DFT results

Task: estimate the r²SCAN+rVV10, with faces that a learned potential relaxed and DFT didn't result for Rb₂HgSe₂ [C2/m].
Answer: nanoparticle formation energy ΔEf at a size of 5 nm, using slab models relaxed only with a machine-learned interatomic potential -0.915 eV atom⁻¹

Task: estimate the r²SCAN, with faces that a learned potential relaxed and DFT didn't result for Sr₁₇O₁₆(O₂) [P-6m2].
Answer: nanoparticle formation energy ΔEf at a size of 5 nm, using slab models relaxed only with a machine-learned interatomic potential -2.620 eV atom⁻¹

Task: estimate the r²SCAN+rVV10, with faces that a learned potential relaxed and DFT didn't result for RbY₅Te₁₄ [P2₁/m].
Answer: nanoparticle formation energy ΔEf at a size of 5 nm, using slab models relaxed only with a machine-learned interatomic potential -1.068 eV atom⁻¹

Q: What does r²SCAN+rVV10, with faces that a learned potential relaxed and DFT didn't give for Ge₄Re₃Te₃ [Im-3m]?
A: The nanoparticle formation energy ΔEf at a size of 5 nm, using slab models relaxed only with a machine-learned interatomic potential is 0.280 eV atom⁻¹.

Task: estimate the r²SCAN+rVV10, with faces that a learned potential relaxed and DFT didn't result for MoZn [Amm2].
Answer: nanoparticle formation energy ΔEf at a size of 5 nm, using slab models relaxed only with a machine-learned interatomic potential 0.281 eV atom⁻¹

Task: estimate the r²SCAN, with faces that a learned potential relaxed and DFT didn't result for Ni₇Zn₄Te₂ [P4mm].
Answer: nanoparticle formation energy ΔEf at a size of 5 nm, using slab models relaxed only with a machine-learned interatomic potential -0.053 eV atom⁻¹

Task: estimate the r²SCAN, with faces that a learned potential relaxed and DFT didn't result for Zr₅Pb₂B₈ [P-6m2].
Answer: nanoparticle formation energy ΔEf at a size of 5 nm, using slab models relaxed only with a machine-learned interatomic potential -0.694 eV atom⁻¹

Q: What does PBEsol, with faces that a learned potential relaxed and DFT didn't give for FeB (iron monoboride) [Pnma]?
A: The nanoparticle formation energy ΔEf at a size of 5 nm, using slab models relaxed only with a machine-learned interatomic potential is -0.266 eV atom⁻¹.

Q: What does r²SCAN+rVV10, with faces that a learned potential relaxed and DFT didn't give for Na₂Si₇As₆ [C2/m]?
A: The nanoparticle formation energy ΔEf at a size of 5 nm, using slab models relaxed only with a machine-learned interatomic potential is -0.129 eV atom⁻¹.

Q: What does r²SCAN, with faces that a learned potential relaxed and DFT didn't give for hexagonal indium manganite [P6₃cm]?
A: The nanoparticle formation energy ΔEf at a size of 5 nm, using slab models relaxed only with a machine-learned interatomic potential is -1.846 eV atom⁻¹.

Q: What does r²SCAN, with faces that a learned potential relaxed and DFT didn't give for NaLi₁₁Cu₆Sn₅Ge [P3m1]?
A: The nanoparticle formation energy ΔEf at a size of 5 nm, using slab models relaxed only with a machine-learned interatomic potential is -0.200 eV atom⁻¹.

Q: What does r²SCAN, with faces that a learned potential relaxed and DFT didn't give for AlF3 [P-1]?
A: The nanoparticle formation energy ΔEf at a size of 5 nm, using slab models relaxed only with a machine-learned interatomic potential is -3.757 eV atom⁻¹.